Computed values

r²SCAN run on CaLi4O8Si2Sr in Pbcm, no. 57 finished: rms displacement of Ca along the a axis at 298 K = 0.079 Å, root-mean-square displacement of calcium atoms along b at 298 K = 0.083 Å, root mean square atomic displacement (Ca, ∥ c, 298 K) = 0.075 Å, rms displacement of Si along the a axis at 298 K = 0.061 Å, root-mean-square displacement of silicon atoms along b at 298 K = 0.062 Å, root mean square atomic displacement (Si, ∥ c, 298 K) = 0.063 Å
r²SCAN run on silver arsenate in C2/c, no. 15 finished: rms displacement of Ag along the a axis at 298 K = 0.162 Å, root-mean-square displacement of silver atoms along b at 298 K = 0.142 Å, root mean square atomic displacement (Ag, ∥ c, 298 K) = 0.134 Å, rms displacement of As along the a axis at 298 K = 0.114 Å, root-mean-square displacement of arsenic atoms along b at 298 K = 0.123 Å, root mean square atomic displacement (As, ∥ c, 298 K) = 0.105 Å
r²SCAN run on Ba4Ir3O10 in Cmce, no. 64 finished: rms displacement of O along the a axis at 298 K = 0.104 Å, root-mean-square displacement of oxygen atoms along b at 298 K = 0.098 Å, root mean square atomic displacement (O, ∥ c, 298 K) = 0.103 Å
r²SCAN run on Ag2ZnGeS4 in Pmn21 finished: rms displacement of Ag along the a axis at 298 K = 0.200 Å, root-mean-square displacement of silver atoms along b at 298 K = 0.152 Å, root mean square atomic displacement (Ag, ∥ c, 298 K) = 0.150 Å, rms displacement of Zn along the a axis at 298 K = 0.120 Å, root-mean-square displacement of zinc atoms along b at 298 K = 0.124 Å, root mean square atomic displacement (Zn, ∥ c, 298 K) = 0.124 Å
r²SCAN run on CaS8Si2Y2 in Cc, no. 9 finished: rms displacement of Si along the a axis at 298 K = 0.110 Å, root-mean-square displacement of silicon atoms along b at 298 K = 0.107 Å, root mean square atomic displacement (Si, ∥ c, 298 K) = 0.108 Å, rms displacement of S along the a axis at 298 K = 0.121 Å, root-mean-square displacement of sulfur atoms along b at 298 K = 0.120 Å, root mean square atomic displacement (S, ∥ c, 298 K) = 0.122 Å
r²SCAN run on C49 zirconium disilicide finished: rms displacement of Zr along the a axis at 298 K = 0.054 Å, root-mean-square displacement of zirconium atoms along b at 298 K = 0.057 Å, root mean square atomic displacement (Zr, ∥ c, 298 K) = 0.055 Å, rms displacement of Si along the a axis at 298 K = 0.069 Å, root-mean-square displacement of silicon atoms along b at 298 K = 0.076 Å, root mean square atomic displacement (Si, ∥ c, 298 K) = 0.065 Å
r²SCAN run on BaY2PtO5 in P4/mbm finished: root mean square atomic displacement (O, ∥ c, 298 K) = 0.086 Å, 298 K rms displacement ⟨u_⊥c²⟩^(1/2) of oxygen atoms = 0.094 Å
r²SCAN run on BLaO5Si in P31, no. 144 finished: root mean square atomic displacement (La, ∥ c, 298 K) = 0.071 Å, 298 K rms displacement ⟨u_⊥c²⟩^(1/2) of lanthanum atoms = 0.068 Å, root mean square atomic displacement (Si, ∥ c, 298 K) = 0.059 Å, 298 K rms displacement ⟨u_⊥c²⟩^(1/2) of silicon atoms = 0.063 Å, root mean square atomic displacement (B, ∥ c, 298 K) = 0.065 Å, 298 K rms displacement ⟨u_⊥c²⟩^(1/2) of boron atoms = 0.070 Å
r²SCAN run on BiGdO4 in C2/c, no. 15 finished: rms displacement of Gd along the a axis at 298 K = 0.067 Å, root-mean-square displacement of gadolinium atoms along b at 298 K = 0.066 Å, root mean square atomic displacement (Gd, ∥ c, 298 K) = 0.070 Å, rms displacement of Bi along the a axis at 298 K = 0.062 Å, root-mean-square displacement of bismuth atoms along b at 298 K = 0.068 Å, root mean square atomic displacement (Bi, ∥ c, 298 K) = 0.056 Å
r²SCAN run on PRu2Sb3 in Pm, no. 6 finished: rms displacement of P along the a axis at 298 K = 0.066 Å, root-mean-square displacement of phosphorus atoms along b at 298 K = 0.069 Å, root mean square atomic displacement (P, ∥ c, 298 K) = 0.068 Å
r²SCAN run on FeNiSb2Zr2 in R3m, no. 160 finished: root mean square atomic displacement (Sb, ∥ c, 298 K) = 0.063 Å, 298 K rms displacement ⟨u_⊥c²⟩^(1/2) of antimony atoms = 0.063 Å
r²SCAN run on InAl11O17 in P63/mmc finished: root mean square atomic displacement (In, ∥ c, 298 K) = 0.184 Å, 298 K rms displacement ⟨u_⊥c²⟩^(1/2) of indium atoms = 0.180 Å, root mean square atomic displacement (Al, ∥ c, 298 K) = 0.063 Å, 298 K rms displacement ⟨u_⊥c²⟩^(1/2) of aluminum atoms = 0.058 Å, root mean square atomic displacement (O, ∥ c, 298 K) = 0.068 Å, 298 K rms displacement ⟨u_⊥c²⟩^(1/2) of oxygen atoms = 0.069 Å
r2SCAN+U run on KCeF4 in Pnma finished: rms displacement of K along the a axis at 298 K = 0.108 Å, root-mean-square displacement of potassium atoms along b at 298 K = 0.141 Å, root mean square atomic displacement (K, ∥ c, 298 K) = 0.113 Å, rms displacement of Ce along the a axis at 298 K = 0.082 Å, root-mean-square displacement of cerium atoms along b at 298 K = 0.073 Å, root mean square atomic displacement (Ce, ∥ c, 298 K) = 0.090 Å
r2SCAN+rVV10 run on Sr5SnSe6 in C2/m finished: rms displacement of Se along the a axis at 298 K = 0.101 Å, root-mean-square displacement of selenium atoms along b at 298 K = 0.101 Å, root mean square atomic displacement (Se, ∥ c, 298 K) = 0.102 Å
r²SCAN run on CaY4S7 in Cm finished: rms displacement of S along the a axis at 298 K = 0.100 Å, root-mean-square displacement of sulfur atoms along b at 298 K = 0.090 Å, root mean square atomic displacement (S, ∥ c, 298 K) = 0.115 Å
r2SCAN+rVV10 run on Ca3S7Sn2 in P63, no. 173 finished: root mean square atomic displacement (Ca, ∥ c, 298 K) = 0.112 Å, 298 K rms displacement ⟨u_⊥c²⟩^(1/2) of calcium atoms = 0.115 Å, root mean square atomic displacement (Sn, ∥ c, 298 K) = 0.087 Å, 298 K rms displacement ⟨u_⊥c²⟩^(1/2) of tin atoms = 0.112 Å, root mean square atomic displacement (S, ∥ c, 298 K) = 0.106 Å, 298 K rms displacement ⟨u_⊥c²⟩^(1/2) of sulfur atoms = 0.115 Å